baddeleyite-type HfO2, V_O center, on the O site with 4 Hf neighbours at a mean 2.20 Å, net spin 1 μB at charge +1 and 0 μB at charge 0, in a metastable form at charge +1 / DD-r2SCAN (remark: such values missed their lab check) / PL FWHM (0 K, electron capture, initial charge +1): 0.49 eV
corundum (Al2O3), Os_Al center, net spin 3 μB at charge +2 and 2 μB at charge +1 / HISS (remark: such values missed their lab check) / PL FWHM (0 K, electron capture, initial charge +2): 0.74 eV / emission FWHM at 0 K for hole capture in charge state +1: 0.74 eV